First-principles data

[DD-PBE0 on HSE06 geometries] m-zirconia, yttrium atom occupying a zirconium lattice site, charge 0, spin 1/2, about C1 symmetry, nucleus: O with 3 Zr at 2.05 to 2.16 Å, 2.7 Å from the atom with the most spin (remark: a lower, rearranged state exists): isotropic ¹⁷O hyperfine constant A_iso = -2.58 MHz, A_dip(¹⁷O) (A∥ = A_iso + 2A_dip) = -5.09 MHz, ¹⁷O quadrupole coupling constant = -0.48 MHz, ∫(ρ↑ − ρ↓) dV over the atom's Voronoi cell = 0.028 electrons
[r²SCAN+rVV10] initially clean Au(100) after adsorption of 8.9 H atoms per nm², 1.34 nm^2 surface supercell: nbb,broken per simulation cell = 0
[B3LYP-D4/C-PCM] the second transition state in the aqueous cleavage of the Si-N bond of SiF2-NH in the ring SiF2NH(SiH2NH)3 (a cluster model of silicon nitride) by water (helped by H3PO4), 3 further explicit waters, etchant at 1 mol/L, associative path; at this point: H transfer: interatomic distance r(Si-N) for the bond to the departing group = 1.793 angstrom, magnitude of the imaginary vibrational frequency = 668 cm^-1
[PBEsol on r²SCAN+rVV10 geometries] polar o-phase (Pca21) Hf₀.₅Zr₀.₅O₂ (011) film with 4 layers of metal ions and vacuum on both sides, polar axis c, Hf and Zr in alternate planes, 1×2 cell, with 1 × (O²⁻ added on the positive face and O²⁻ taken off on the negative face) per 75 Å² cell, faces named by its polarization as cut (remark: not checked against measurements; the film left that phase as it relaxed, and what it became depends on the search; the bare film is only metastable): E(film with charges on its faces) − E(bare film), per charge pair = -2.807 eV
[r²SCAN+rVV10] bare MgO(100), etch step CF4(g) → CF3 (on 1 Mg and 1 O) + F (on 1 Mg), with the surface's Mg-O parted (CF4 breaking its C-F bond), 1.41 nm² cell (remark: not checked against measurements): adsorption energy E_ads before reaction (negative = exothermic) = -0.29 eV, product energy relative to the separated reactants = -0.65 eV
[rev-vdW-DF2] decomposition of surface-bound Rh(CH₂CHCH₂)₃ to surface-bound Rh(CH₂CHCH₂)₂(CH₂CHCH) and H on Rh(111) with 1.9 coadsorbed CH₂CHCH₂ per nm², cell cross-section 1.57 nm^2 (remark: this method missed its lab check on clean surfaces' barriers; the barrier may be far too high, as the path may not begin at the reactant's lowest pose; any barrier to entering the layer is left out): energy of the activated complex relative to the reactant in the gas phase = -0.51 eV
[r²SCAN] amorphous 4:1:1 indium-gallium-zinc oxide, Ga atom (bonded to 5 O at 1.86 to 2.09 Å), no defects, quench #7 (remark: such values missed their lab check; a learned potential made the glass; the sign means little, as η is near 1): ⁷¹Ga QCC (C_Q) = -24.9 MHz, ηQ = 1
[HSE06 on r²SCAN geometries] amorphous Ga-Zn oxide (Ga:Zn = 5:1), O atom (bonded to 2 Ga and 1 Zn; 3.32 Å from the defect) at an O vacancy (charge +2; the missing O was bonded to 3 Ga and 1 Zn; nearest metals Ga at 1.9 Å, Ga at 2.3 Å, Zn at 2.5 Å, Ga at 2.8 Å and Ga at 3.0 Å) (remark: such values missed their lab check; a learned potential made the glass; includes a lasting rearrangement of the glass): ¹⁷O quadrupolar coupling constant C_Q = 5.55 MHz
[LAK on r²SCAN geometries] amorphous 1:4:1 indium-gallium-zinc oxide, Zn atom (bonded to 4 O; 3.77 Å from the defect) at an O vacancy (charge 0; the missing O was bonded to 1 In and 2 Ga; nearest metals Ga at 1.8 Å, In at 1.8 Å, Ga at 2.6 Å, Ga at 3.3 Å and Ga at 3.3 Å) (remark: such values missed their lab check; a learned potential made the glass): electric quadrupole interaction constant C_Q(⁶⁷Zn) = 26.6 MHz
[ωB97M-V/SMD//B3LYP-D4] the aqueous cleavage of the Ge-Ge bond of Ge(OH)F2-GeH3 (a cluster model of germanium) by OH⁻, 3 further explicit waters, etchant at 1 mol/L, associative path (remark: this method missed its lab check; ωB97M-V's barriers for Ge and SiGe are far above those from measured etch rates): gas-phase electronic energy component of the Gibbs free energy of activation at 25 °C = 104.4 kJ mol⁻¹, implicit-solvent correction to the activation free energy at 25 °C = 47.5 kJ mol⁻¹, zero-point energy contribution to the Gibbs free energy of activation at 25 °C = -21.4 kJ mol⁻¹, thermal enthalpy term in the activation free energy at 25 °C = -0.4 kJ mol⁻¹, activation entropy term −TΔS‡ at 25 °C = -1.5 kJ mol⁻¹
[DFT-LDA] anatase-phase TiO₂ in which 1 Pb and 2 Ta replace Ti atoms in a cell of 16 formula units, lowest-energy config. found, stress σ = 0 (remark: the same calculation in r2SCAN+rVV10 missed its lab check; the rutile cell can't hold a distortion that may lower it; these methods wrongly put other TiO2 phases below rutile): total energy with respect to the rutile phase = -24.3 meV per formula unit
[HSE06 (partly with r²SCAN force constants) + T-matrix and Boltzmann transport] zincblende indium arsenide (space group F4̄3m, no. 216), lanthanum atom occupying an indium lattice site, defect conc. 1E20/cm³, charge 0 (remark: the same calculation in r2SCAN missed its lab check; from a small supercell, whose images affect the defect strongly): suppression of the phonon thermal conductivity at 300 K = 58 %, defect contribution to the thermal resistivity at 300 K = 51 m K/kW
[r²SCAN] Cu substitutional for Si at the C11b MoSi₂ (211) twin boundary, Si substitutional site, 1.2 Å off the boundary plane, 1 solute/0.85 nm² (remark: not checked against measurements): E_seg relative to a substitutional site in bulk MoSi₂ (negative if bound) = -0.50 eV
[PBEsol on HSE06 geometries] tetragonal SrTiO3 (space group I4/mcm), Os on Ti's site, charge +2, spin 1, about C1 symmetry, nucleus: Os with 6 O at 1.87 to 1.96 Å, part of the defect and with the most spin (remark: transition-metal guests' couplings missed their lab check; some of the distortion may be the host's own; the orbital term is left out, and may be large; the isotropic part lacks core polarization): axial part b of the ¹⁸⁹Os hyperfine interaction (A∥ = a_iso + 2b) = 33.9 MHz
[r²SCAN ΔSCF on r²SCAN+rVV10 geometries] OH-terminated amorphous Ta₂O₅ (4.7 OH nm⁻²), Al atom (in C3H8AlO2; bonded to 2 O, and to 2 O of the surface) of the adsorbed product of the step O-AlMe(OiPr)* + H2O → O-Al(OH)(OiPr)* + CH4 (earlier: AlMe2(OiPr) monomer binds at O-H and loses Me as CH4), at a coverage of 0.79/nm² (remark: its lab check passed, but had no case like this; one small patch, and a learned potential made the glass; the surface is metastable, as it has a lower form; its calibration, in a metal, may not carry over; the product may have lower forms): Al 2p3/2 BE (vs. E_vac of the adsorbate-free surface, one-point calibration to experiment) = 78.56 eV
[r²SCAN] V_O–2H complex near the a-HfO₂/a-SiO₂ interface in model 2, 0.3 Å into the a-HfO₂ from interface 1 (remark: one site in one model; a metastable level in HSE06; the same calculation in HSE06 missed its lab check): +1/0 CTL referenced to the VBM of amorphous HfO₂ = 0.94 eV
[r²SCAN+rVV10//rev-vdW-DF2] reaction Ni(tmeda)Cl* + AlH3Cl* → NiH(tmeda)Cl* + AlH2Cl* on Al-terminated Ni2Al3(10-11), tmeda: tetramethylethylenediamine (remark: the same calculation in rev-vdW-DF2 missed its lab check; the barrier may be far too high, as the path may not begin at the reactant's lowest pose; only an estimate, as no saddle converged): activation energy relative to the separately adsorbed reactants = 0.68 eV
[r²SCAN] amorphous oxide of Ga and Zn in the atomic ratio 2:1, Ga atom (neighbours O at 1.82, 1.87 and 1.89 Å; H at 1.59 Å; nearest metal Zn at 2.95 Å; 1.59 Å from the defect) at an O vacancy holding one H (charge +1; as H on metal; the missing O was bonded to 2 Ga and 1 Zn; nearest metals Ga at 1.9 Å, Zn at 2.0 Å, Ga at 2.5 Å, Ga at 2.5 Å and Zn at 3.5 Å) (remark: such values missed their lab check; a learned potential made the glass; includes a lasting rearrangement of the glass): ⁷¹Ga QCC (C_Q) = -12.9 MHz, ηQ = 0.67
[r²SCAN + one-dimensional multiphonon theory with HSE06 coupling] α-alumina (space group R3̄c, no. 167), pair made of an oxygen vacancy defect and a fluorine atom occupying an oxygen lattice site, μ_tot(q = -1) = 0 μB, μ_tot(q = -2) = 1 μB (remark: a lower electronic state was found; the same atoms are lower as another defect; from an extrapolated curve; such values missed their lab check badly, and real capture can be far faster): direct multiphonon electron capture cross-section at 300 K, charge state -1 = 3.3e-22 cm²
[B3LYP-D4/C-PCM] seventh intermediate in the aqueous oxidation of the Ge-Si bond of Ge(OH)3-SiH3 (a cluster model of SiGe) by peracetic acid with HF, 3 further explicit waters, etchant at 1 mol/L, its parts already together, multistep oxidation; at this point: with the bond broken and nothing in its place: interatomic distance r(Ge-Si) for the bond to the departing group = 4.081 angstrom
[HSE] tetragonal hafnium oxide, lithium atom occupying a hafnium lattice site (remark: not converged with the cell's size): zero-phonon line energy E_ZPL for capture of an electron by the defect with charge +2 = 5.41 eV, reorganization energy for electron capture by the q = +2 defect = 2.57 eV, emission maximum assuming radiative electron capture by a center of charge +2 = 2.84 eV, emission FWHM at 300 K for electron capture in charge state +2 = 1.08 eV
[r²SCAN+rVV10] α-cristobalite SiO2(101) with 4.9 single silanols per nm², reaction O-Ni(iPr-amd)* + H2O + H2O → O-Ni(OH)* + HiPr-amd + H2O (co-reactant's ligand exchange; following O-H* + Ni(iPr-amd)2 → O-Ni(iPr-amd)* + HiPr-amd; the grafted Ni is bonded to one O and one OH of the surface; iPr-amd = N,N'-diisopropylacetamidinato), 1.63 nm² cell (remark: the reference surface isn't in its lowest form; the reference surface relaxed to a lower form): net charge of the reacting Ni atom from Bader analysis of the transition state = 1.28 e
[ωB97M-V//ωB97X-D3(BJ)] the product complex of the gas-phase protolysis MnCp2 + HI → MnCpI + CpH, sextet (remark: not checked against measurements; a ground state's spin is unsure): H(298 K) − ΣH(free reactants, 298 K) = -101.6 kJ mol⁻¹
[PBEsol (partly with r²SCAN force constants) + T-matrix and Boltzmann transport] 3C-SiC (space group F-43m), I on C's site, charge +1, no free-carrier scattering, 1e20 defects/cm³ (remark: the same calculation in r2SCAN missed its lab check on dopants that give free carriers; the defect's scattering is probably a little low; from a small supercell, whose images affect the defect strongly): mean phonon-defect scattering rate τ⁻¹ at 2 THz from the force-constant perturbation VK alone = 0.15 ns⁻¹, mean phonon-defect scattering rate τ⁻¹ at 3 THz from the force-constant perturbation VK alone = 1.1 ns⁻¹, mean phonon-defect scattering rate τ⁻¹ at 4 THz from the force-constant perturbation VK alone = 6.9 ns⁻¹, mean phonon-defect scattering rate τ⁻¹ at 6 THz from the force-constant perturbation VK alone = 210 ns⁻¹, mean phonon-defect scattering rate τ⁻¹ at 8 THz from the force-constant perturbation VK alone = 120 ns⁻¹, mean phonon-defect scattering rate τ⁻¹ at 12 THz from the force-constant perturbation VK alone = 110 ns⁻¹
[r²SCAN ΔSCF] diamond (carbon), pair made of substitutional sulfur and substitutional aluminum, charge -1, atom: C with 3 C at 1.51 Å and 1 Al at 1.74 Å, 1.7 Å from the defect (remark: such values missed their lab check; one k-point can split like atoms by about 0.3 eV): C 1s binding energy shift with respect to the pristine bulk = -2.97 eV, initial-state contribution to the C 1s core-level shift relative to the perfect crystal = -3.03 eV, core-hole screening component of the carbon 1s XPS chemical shift vs. the defect-free crystal = 0.06 eV
[r²SCAN] bismuth interstitial in amorphous Ta₂N, initially placed in the largest voids and relaxed, averaged over sites (remark: not checked against measurements; a learned potential made the glass; an estimate, as the glass settled further at some sites): dissolution energy relative to bulk Bi = 1.31 eV
[rev-vdW-DF2] CH₃O on ruthenium(0001) with a Me-amd precoverage of 3.1 per nm², 1.59 nm² cell, Me-amd: N,N'-dimethylacetamidinate: nearest surface Ru distance from adsorbate O = 2.03 angstrom, maximum C–H bond distance in the adsorbate = 1.15 angstrom, C-O bond length of the adsorbed species = 1.37 angstrom
[transition-state theory with Eckart tunneling on ωB97M-V//ωB97X-D3(BJ)] gas-phase reaction Ga(CH₃)₃ + CH₃CH₂OH → Ga(CH₃CH₂O)(CH₃)₂ + CH₄ (remark: this method missed its lab check on rates): common logarithm of the limiting high-pressure reaction probability per collision at 100 °C = -9.6, common logarithm of the limiting high-pressure reaction probability per collision at 200 °C = -8.8, common logarithm of the limiting high-pressure reaction probability per collision at 300 °C = -8.2, common logarithm of the limiting high-pressure reaction probability per collision at 400 °C = -7.7
[r²SCAN] amorphous-phase Ga₂O₃, O atom (bonded to 3 Ga; 2.61 Å from the defect) at an O vacancy holding one H (charge -1; as H on metal; the missing O was bonded to 3 Ga; nearest metals Ga at 1.9 Å, Ga at 2.0 Å, Ga at 2.2 Å, Ga at 3.0 Å and Ga at 3.2 Å) (remark: such values missed their lab check; a learned potential made the glass; metals trap two of the electrons): ¹⁷O quadrupolar coupling constant C_Q = 5.47 MHz, ηQ = 0.78
[PBEsol ΔSCF on r²SCAN+rVV10 geometries] clean hexagonal La₂O₃(0001), I atom (bonded to 3 La of the surface) of reacted SiH2I2 (split into H2ISi (on La and O) and I (on La)), at a coverage of 0.83/nm² (remark: not checked against measurements; other products may be lower; a little less sure, as it converged slowly): I 3d5/2 binding energy shift relative to I bonded to Si in gas-phase SiH₂I₂ = -3.13 eV
[r²SCAN+rVV10] hexafluoro-1,3-butadiene adsorbed on clean Cu(100), undissociated, 0.99 molecules/nm²: distortion energy of the surface on adsorption = 0.10 eV, adsorbate distortion energy = 3.64 eV, adsorbate-surface interaction energy E_int at the adsorbed geometry = -5.00 eV, dispersion component of the adsorption energy from the nonlocal correlation functional = -0.59 eV
[HSE06 (relaxed in HSE06)] H interstitial in amorphous In-Ti-O (In:Ti = 5:1), site average (remark: a learned potential made the glass; not checked against measurements; in r2SCAN it would probably ionise first at some sites): easiest single-hop barrier for hydrogen migration among the metal cations, charge state -1 = 0.67 eV